First-principles data

Task: estimate the r²SCAN result for La4Fe5Ru (C2/m).
Answer: rigidity modulus 19 GPa and Young modulus 53 GPa

Task: estimate the PET-MAD, harmonic, on a structure that the potential relaxed and DFT didn't result for LaW2N3 (P4/mmm).
Answer: wavenumber of the lowest-lying q = 0 optical phonon computed with an ML potential (negative for an unstable mode) 59 cm-1, highest Γ-point phonon frequency without LO-TO splitting (machine-learning potential) 549 cm-1, lowest phonon frequency at cell-doubling wavevectors from a machine-learning potential (negative if imaginary) 21 cm-1, MLIP minimum phonon frequency ω_min (negative if imaginary, otherwise 0) 0 cm-1, phonon ω_max (MLIP) 740 cm-1 and MLIP-predicted mean phonon wavenumber 294 cm-1

Q: What does r²SCAN give for Mo6AgC (I4mm) (remark: the magnetic order is undecided)?
A: The largest local moment is 0.14 Bohr magnetons, the saturation magnetic polarisation Js is 0.01 T, the unsigned degree of spin polarisation at EF is 2 % and the lowest energy among non-FM spin configurations, referenced to FM is 1 meV per magnetic atom.

Q: What does r²SCAN give for Co5Si3 (Cmmm)?
A: The mass density is 7.57 g/cm3, the energy of cohesion is 5.04 eV atom⁻¹ and the total density of states (TDOS) at EF is 0.44 per eV per atom.

Q: What does r²SCAN+U give for NiFeHfO5 (Pmmn)?
A: The magnetization M is 0.00 Bohr magnetons per atom.

Q: What does r²SCAN give for SrTiCu (I4/mmm)?
A: The average volume per atom is 27.4 Å³/atom.

Task: estimate the r²SCAN result for ordered MnHg0.5Cd0.5 (P4/mmm).
Answer: average volume per atom 18.1 Å³/atom

Task: estimate the HSE result for Na2CuCoF6 (P2_1/c).
Answer: average volume per atom 11.9 Å³/atom

Q: What does the RPA on the spins' coupling (on r²SCAN+U's orbitals) give for Ga2Mo4O9 (P-3)?
A: The E_AFM − EFM (RPA) is -491 meV per magnetic atom.

Q: What does r²SCAN give for PtGaAlO5 (P-1)?
A: The ΔEf is -1.90 eV atom⁻¹.

Experimentally, Mg2GeO4 (olivine, Pnma) has a density of 4.029 g/cm³ (single crystal, 298 K).
Q: What does r²SCAN+U give for Mg2GeO4 (P4_122) (NSP calculation)?
A: The mass density is 4.36 g/cm3.

Task: estimate the r²SCAN result for Cr4TcMn5H10 (P4/m).
Answer: ΔEf -0.01 eV atom⁻¹

Q: What does r²SCAN give for Fe5Pt2 (R-3m)?
A: The average volume per atom is 13.1 Å³/atom.

Task: estimate the r²SCAN result for PtGeO3 (R-3).
Answer: ΔEf -1.10 eV atom⁻¹

Q: What does r²SCAN give for BaFeTe3 (P2_1/c)?
A: The mass density is 5.83 g/cm3, the decomposition energy (negative if stable) is 79 meV per atom, the energy of cohesion is 3.54 eV atom⁻¹ and the total density of states (TDOS) at EF is 0.31 per eV per atom.

Task: estimate the r²SCAN result for Hf2Mn4Zn3C3 (Cmcm).
Answer: rigidity modulus 107 GPa and Young modulus 246 GPa

Q: What does r²SCAN with spin-orbit coupling give for FeS (P4/nmm)?
A: The E_inv (r2SCAN, negative for inverted bands) is 0.53 eV.

Q: What does r²SCAN give for FeNi4Ga6 (Immm)?
A: The rigidity modulus is 68 GPa and the Young modulus is 177 GPa.

Task: estimate the r²SCAN result for TaCo3B2 (P6_3/mmc).
Answer: calculated band-gap energy 0.00 eV

Q: What does r²SCAN give for ScF3 (P6/mmm)?
A: The calculated Eg (direct) is 7.34 eV.

Measurements on SnS (Pnma) find a formation enthalpy of -100 kJ/mol (298 K).
Task: estimate the r²SCAN+rVV10 result for NaCl-type SnS.
Answer: ΔEf -0.43 eV atom⁻¹

Q: What does r²SCAN+U give for RhVOF4 (P1) (remark: the magnetic order is undecided)?
A: The magnetization M is 0.29 Bohr magnetons per atom.

Task: estimate the r²SCAN+DMFT at 600 K with a fixed double counting result for Mo3Fe3CH2 (Fd-3m) (double counting: fixed, bands: r2scan, kelvin: 600).
Answer: magnetic-ion character at the poorer band edge in DMFT, set to 0 if gapless or if a wide band determines the gap 0.00 %

Task: estimate the r²SCAN+rVV10 result for Co5Al2Te3 (P3m1).
Answer: average volume per atom 17.6 Å³/atom

Task: estimate the r²SCAN result for ZnAl3O5 (P6_3mc).
Answer: mass density 3.88 g/cm3, decomposition energy (negative if stable) 313 meV per atom, energy of cohesion 5.59 eV atom⁻¹ and total density of states (TDOS) at EF 0.05 per eV per atom

Task: estimate the r²SCAN result for WTc4 (I4/m).
Answer: magnetization M 0.00 Bohr magnetons per atom

Task: estimate the r²SCAN+rVV10 result for Rb2PaHfTe6 (Fm-3m).
Answer: rigidity modulus 20 GPa and Young modulus 53 GPa

Task: estimate the r²SCAN+rVV10 result for YSnVS5 (P2_1/m).
Answer: ΔEf -1.30 eV atom⁻¹

Task: estimate the r²SCAN+rVV10 result for TeS7 (P2_1).
Answer: magnetization M 0.00 Bohr magnetons per atom

Q: What does the RPA on the rivals' mixture (on r²SCAN's orbitals) give for ScAsS (Pnma)?
A: The energy above the mixture of competing phases (RPA) is 42 meV per atom.

Task: estimate the r²SCAN+rVV10 result for MgZr2SnO6 (P2_1/c).
Answer: mass density 5.53 g/cm3, decomposition energy (negative if stable) 73 meV per atom and energy of cohesion 6.54 eV atom⁻¹

Task: estimate the r²SCAN+rVV10 result for CoGa2VTe6 (P3m1) (remark: the magnetic order is undecided).
Answer: magnetization M 0.10 Bohr magnetons per atom